Calculated properties

formula, space group, case, method, remark, CBM depth below vacuum [eV]
CaI2, -, "Br_I center in a sheet, 1 in 24", r²SCAN, -, 2.66
orthorhombic BaSbO2Cl, Cmcm, "(100) face, 11.6 Å film", sX-LDA, -, 3.30
monoclinic SbS2, C2/m, "nanosheet, 2 layers", rVV10, doubtful, 4.15
MgCd2STe2, P3m1, "(11-20) surface, 4.4 Å film", r²SCAN, -, 3.30
cubic Fr2PdBr6, Fm-3m, "(111) face, 12.4 Å film", HSE06, -, 4.77
ScSeCl, Pmmn, "sheet, 2 layers", HSE06+D3, -, 4.20
orthorhombic Sr2HfTe4, Pbam, "(100) face, 8.2 Å film", HSE06, -, 3.25
orthorhombic Ir2S3, Pbcn, "(010) face, 9.0 Å film", N12-SX, -, 4.95
RhTeBr, C2/m, "sheet, 2 layers", LDA, -, 4.68
tetragonal In2Ga3P5, I-4m2, "(100) face, 7.9 Å film", HSE06, -, 3.82
CaRuGa2, Pnma, "(100) surface, 7.3 Å film", HSE06, doubtful, 4.06
monoclinic Ca2Zr3O8, C2/m, "(100) face, 10.5 Å film", HSE06, -, 0.69
monoclinic BaPdO3, C2/m, "(100) face, 19.5 Å film", HISS, -, 1.65
ZnBi2F8, C2/m, "(010) surface, 11.0 Å film", HISS, doubtful: the cell may not be fully relaxed, 2.68
rhombohedral Ge2O3, R-3, "nanosheet, 2 layers", LDA, -, 2.73
monoclinic GdO2, C2/m, "(010) face, 5.8 Å film", HISS, -, 0.98
orthorhombic Ag2SnSe2Te, Cmc21, "(010) face, 11.3 Å film", HISS, -, 4.31
orthorhombic AuInTe2, Pccm, "nanosheet, 1 layer", rVV10, -, 4.13
monoclinic Cu2HgSiS3Se, Cm, "(010) face, 15.5 Å film", r²SCAN, -, 4.73
trigonal SnP2O6F2, P-3, "nanosheet, 1 layer", r²SCAN, -, 3.35
orthorhombic TiTe, Pnma, "(100) face, 10.1 Å film", HISS+SOC, doubtful, 4.53
orthorhombic Tl2S2Te, Cmc21, "(110) face, 17.8 Å film", r2SCAN+rVV10, -, 3.60
monoclinic Pb3SnS4, C2/m, "(010) face, 4.1 Å film", r²SCAN, -, 3.06
monoclinic Pt4S3Se5, Pm, "nanosheet, 1 layer", HSE06+D3, doubtful, 4.15